Calculated properties

## gas-phase dissociative ionization e⁻ + 4-MeOC6H4NH2 → C6H6NO⁺ (SMILES Nc1ccc([O])cc1) + CH3 + 2 e⁻, parent molecule: 4-methoxyaniline
r2SCAN-D4//ωB97X-D3(BJ) results
thermodynamic energy threshold E_thr at 0 K: 9.30 eV

## dissociative electron attachment to gas-phase ScH2(NH2) yielding H⁻ and ScH(NH2)
B2GP-PLYP-D3(BJ)//ωB97X-D3(BJ) results
remark: not checked against measurements
thermodynamic energy threshold E_thr at 0 K: 2.56 eV

## gas-phase dissociative electron attachment e⁻ + SiH3(NEtMe) → SiH3 + NEtMe⁻
PBE0-D3(BJ)//ωB97X-D3(BJ) results
remark: not checked against measurements
thermodynamic energy threshold E_thr at 0 K: 3.08 eV

## dissociative ionization of gaseous ZrBr by electron impact to give Zr + Br⁺ + 2 e⁻
B2GP-PLYP-D3(BJ)//ωB97X-D3(BJ) results
remark: not checked against measurements; includes a large, rough spin-orbit shift; a ground state's spin is unsure; an atom's spin-orbit lowering may be too small
thermodynamic energy threshold E_thr at 0 K: 15.70 eV

## the gas-phase dissociative ionization e⁻ + SiH2(NHtBu) → SiH(NHtBu)⁺ + H + 2 e⁻
B2GP-PLYP-D3(BJ)//ωB97X-D3(BJ) results
remark: not checked against measurements
thermodynamic energy threshold E_thr at 0 K: 9.94 eV

## the gas-phase dissociative ionization e⁻ + ZnEt(OH) → Zn(OH)⁺ + C2H5 + 2 e⁻
r2SCAN-D4//ωB97X-D3(BJ) results
remark: not checked against measurements
thermodynamic energy threshold E_thr at 0 K: 11.61 eV

## dissociative electron attachment to gas-phase RuI(CO)3 yielding I⁻ and Ru(CO)3
PBE0-D3(BJ)//ωB97X-D3(BJ) results
remark: not checked against measurements
thermodynamic energy threshold E_thr at 0 K: -0.40 eV

## gas-phase ion-pair formation e⁻ + C6H5I → C6H4I⁺ (SMILES Ic1[c]cccc1) + H⁻ + e⁻, parent molecule: iodobenzene
CCSD(T)//ωB97X-D3(BJ) results
remark: not checked against measurements
thermodynamic energy threshold E_thr at 0 K: 12.42 eV

## the gas-phase dissociative ionization e⁻ + Nb(NtBu)F2 → Nb(NtBu)F + F⁺ + 2 e⁻
PBE0-D3(BJ)//ωB97X-D3(BJ) results
remark: not checked against measurements
thermodynamic energy threshold E_thr at 0 K: 23.71 eV

## dissociative electron ionisation of an isolated SiCl3(O2CH) molecule into SiCl3⁺, neutral O2CH and 2 outgoing electrons
ωB97M-V//ωB97X-D3(BJ) results
remark: not checked against measurements
thermodynamic energy threshold E_thr at 0 K: 12.87 eV

## gas-phase dissociative ionization e⁻ + Si(OMe)3(OAc) → Si(OMe)2(OAc) + OCH3⁺ (rearranged) + 2 e⁻
r2SCAN-D4//ωB97X-D3(BJ) results
remark: not checked against measurements
thermodynamic energy threshold E_thr at 0 K: 12.10 eV

## gas-phase dissociative ionization e⁻ + BCl2(NMe2) → BCl(NMe2)⁺ + Cl + 2 e⁻
PBE0-D3(BJ)//ωB97X-D3(BJ) results
remark: not checked against measurements
thermodynamic energy threshold E_thr at 0 K: 11.57 eV

## gas-phase dissociative ionization e⁻ + MgCl(OEt) → Mg(OEt) + Cl⁺ + 2 e⁻
r2SCAN-D4//ωB97X-D3(BJ) results
remark: not checked against measurements
thermodynamic energy threshold E_thr at 0 K: 17.75 eV

## dissociative electron ionisation of an isolated Fe(CO)4(OH2) molecule into Fe(CO)4⁺, neutral H2O and 2 outgoing electrons
PBE0-D3(BJ)//ωB97X-D3(BJ) results
remark: not checked against measurements; the double hybrid and the other functionals disagree; a ground state's spin is unsure
thermodynamic energy threshold E_thr at 0 K: 7.58 eV

## gas-phase dissociative electron attachment e⁻ + MoCp(CO)2 → Mo(CO)2⁻ + Cp
PBE0-D3(BJ)//ωB97X-D3(BJ) results
remark: not checked against measurements
thermodynamic energy threshold E_thr at 0 K: 3.04 eV

## the gas-phase dissociative ionization e⁻ + AlBr3(SMe2) → AlBr3⁺ + Me2S + 2 e⁻
ωB97M-V//ωB97X-D3(BJ) results
remark: not checked against measurements
thermodynamic energy threshold E_thr at 0 K: 11.68 eV

## gas-phase dissociative electron attachment e⁻ + S(OMe)2 → S(OMe) + OCH3⁻
CCSD(T)//ωB97X-D3(BJ) results
remark: not checked against measurements
thermodynamic energy threshold E_thr at 0 K: 1.21 eV

## the gas-phase dissociative ionization e⁻ + AlMeBr → AlBr⁺ + CH3 + 2 e⁻
r2SCAN-D4//ωB97X-D3(BJ) results
remark: not checked against measurements
thermodynamic energy threshold E_thr at 0 K: 10.41 eV

## the gas-phase dissociative electron attachment e⁻ + SiMe2(OSiMe3)2 → (CH3)3SiOSi(CH3)OSi(CH3)3⁻ + CH3, parent molecule: octamethyltrisiloxane
r2SCAN-D4//ωB97X-D3(BJ) results
remark: not checked against measurements
thermodynamic energy threshold E_thr at 0 K: 2.68 eV

## TiCl2(NH2)⁺ + Cl + 2e⁻ channel in electron ionization of gaseous TiCl3(NH2)
CCSD(T)//ωB97X-D3(BJ) results
remark: not checked against measurements; some of this molecule's thresholds have a large triples correction
thermodynamic energy threshold E_thr at 0 K: 12.11 eV

## gas-phase dissociative electron attachment e⁻ + SeMe(CF3) → Se(CF3) + CH3⁻
ωB97M-V//ωB97X-D3(BJ) results
remark: not checked against measurements
thermodynamic energy threshold E_thr at 0 K: 2.75 eV

## CHClI⁺ + Br + 2e⁻ channel in electron ionization of gaseous CHClBrI
CCSD(T)//ωB97X-D3(BJ) results
thermodynamic energy threshold E_thr at 0 K: 10.45 eV

## the gas-phase ion-pair formation e⁻ + SF5Cl → SF4Cl⁺ + F⁻ + e⁻
PBE0-D3(BJ)//ωB97X-D3(BJ) results
remark: not checked against measurements
thermodynamic energy threshold E_thr at 0 K: 9.92 eV

## EI fragmentation Co(CO)3 + e⁻ → [CO]⁺ + Co(CO)2 + 2e⁻ (gas phase)
r2SCAN-D4//ωB97X-D3(BJ) results
remark: not checked against measurements; the double hybrid and the other functionals disagree
thermodynamic energy threshold E_thr at 0 K: 15.58 eV

## Cl⁻ + In(AsH3)⁺ ion-pair channel of gas-phase InCl(AsH3) under electron impact
r2SCAN-D4//ωB97X-D3(BJ) results
remark: not checked against measurements
thermodynamic energy threshold E_thr at 0 K: 6.28 eV

## EI fragmentation Ti(NH2)3 + e⁻ → [NH2]⁺ + Ti(NH2)2 + 2e⁻ (gas phase)
PBE0-D3(BJ)//ωB97X-D3(BJ) results
remark: not checked against measurements
thermodynamic energy threshold E_thr at 0 K: 15.08 eV

## gas-phase dissociative electron attachment e⁻ + SnCl(OMe) → SnCl⁻ + OCH3
ωB97M-V//ωB97X-D3(BJ) results
remark: not checked against measurements
thermodynamic energy threshold E_thr at 0 K: 2.08 eV

## the gas-phase dissociative ionization e⁻ + WO2(OH)(OtBu) → WO2(OtBu)⁺ + OH + 2 e⁻
ωB97M-V//ωB97X-D3(BJ) results
remark: not checked against measurements
thermodynamic energy threshold E_thr at 0 K: 13.62 eV

## gas-phase ion-pair formation e⁻ + BH2(NHMe) → BH2⁻ + NHMe⁺ (rearranged) + e⁻
CCSD(T)//ωB97X-D3(BJ) results
remark: not checked against measurements; a ground state's spin is unsure
thermodynamic energy threshold E_thr at 0 K: 11.55 eV

## the gas-phase dissociative ionization e⁻ + RhCp(C2Me2) → Rh(C2Me2) + Cp⁺ + 2 e⁻, C2Me2: 2-butyne
ωB97M-V//ωB97X-D3(BJ) results
remark: not checked against measurements
thermodynamic energy threshold E_thr at 0 K: 12.02 eV

## gas-phase dissociative electron attachment e⁻ + IrCp(py) → Ir(py)⁻ (as loosely held pieces) + Cp, py: pyridine
B2GP-PLYP-D3(BJ)//ωB97X-D3(BJ) results
remark: not checked against measurements; a ground state's spin is unsure
thermodynamic energy threshold E_thr at 0 K: 4.96 eV

## CS⁺ + H + 2e⁻ channel in electron ionization of gaseous HCS
r2SCAN-D4//ωB97X-D3(BJ) results
remark: not checked against measurements
thermodynamic energy threshold E_thr at 0 K: 13.58 eV